Simulation summary

a-SiO₂ slab with 4.1 surface OH per nm², reaction [C4H7O2]* + Ru(tmm)(CO)3 → [C4H7O2]Ru(tmm)(CO)2* + CO (Ru(tmm)(CO)3 = tricarbonyl(trimethylenemethane)ruthenium) at a full inhibitor layer of butanoic acid (bound by nPrCOOH + OH* → C4H7O2* + H2O; 3.4 per nm²), less one molecule per cell,, lateral cell area: 1.45 nm²
functional: ωB97M-V//r2SCAN+rVV10
remark: not checked against measurements; an unconfirmed saddle; one patch of a glass that a learned potential made; the slab has a lower form
transition-state energy relative to the separated reactants: 0.96 eV
activation barrier from the adsorbed state: 1.62 eV

amorphous Al2O3 with 7.2 OH per nm², reaction O-H* + HfCl4 → O-HfCl3* + HCl at a full inhibitor layer of bis(dimethylamino)dimethylsilane (bound by SiMe2(NMe2)2 + H* → SiC4H12N* + C2H7N; 1.8 per nm²), 1.11 nm² cell
functional: HSE06-D3(BJ)//r2SCAN+rVV10
remark: not checked against measurements; a lower path may exist; from a constrained structure, not a true saddle; one patch of a glass that a learned potential made; the slab has a lower form; the top may be a constrained point on the way into the layer
transition-state energy relative to the separated reactants: -0.48 eV
transition-state destabilization by the inhibitor (positive if raised), inhibited minus uninhibited surface at their respective best sites: 1.40 eV

amorphous Si₃N₄ with 4.3 NH₂ and 4.3 NH per 100 Å² of surface, reaction N-H* + Ru(PhEt)(Et-chd) → N-Ru(PhEt)(Et-chd·H)* (Ru(PhEt)(Et-chd) = (1-ethyl-1,4-cyclohexadiene)(ethylbenzene)ruthenium), lateral cell area: 1.16 nm²
functional: rev-vdW-DF2//r2SCAN+rVV10
remark: r2SCAN+rVV10 missed its lab check on barriers; a lower path may exist; its edge-sharing tetrahedra may be unusually reactive; one patch of a glass that a learned potential made; the slab has a lower form
transition-state energy relative to the separated reactants: 0.82 eV

bare W(110), reaction HfCp(NMe2)3 → C11H22HfN3* + H* (by C-H scission; HfCp(NMe2)3 = (cyclopentadienyl)tris(dimethylamido)hafnium) at a full inhibitor layer of diethyl sulfide (bound by Et2S → C2H5S* + C2H5*; 2.7 per nm²), 1.48 nm² cell
functional: rev-vdW-DF2//r2SCAN+rVV10
remark: not checked against measurements; the inhibitors move aside, over an unknown barrier
transition-state energy relative to the separated reactants: 0.96 eV
activation barrier from the adsorbed state: 1.60 eV
transition-state destabilization by the inhibitor (positive if raised), inhibited minus uninhibited surface at their respective best sites: 3.63 eV
adsorbed-product state energy with respect to the isolated reactants: 0.69 eV

bare Ru(0001), reaction CoCp(CO)2 → CoCp(CO)2* (between the inhibitors; CoCp(CO)2 = dicarbonyl(cyclopentadienyl)cobalt) at a full inhibitor layer of bis(dimethylamino)dimethylsilane (bound by SiMe2(NMe2)2 → SiC6H17N2* + ½ H2; 1.9 per nm²), 1.57 nm² cell
functional: rev-vdW-DF2//r2SCAN+rVV10
remark: not checked against measurements; the inhibitors move aside, over an unknown barrier; the top may be a constrained point on the way into the layer
transition-state energy relative to the separated reactants: -0.10 eV
activation barrier from the adsorbed state: 0.36 eV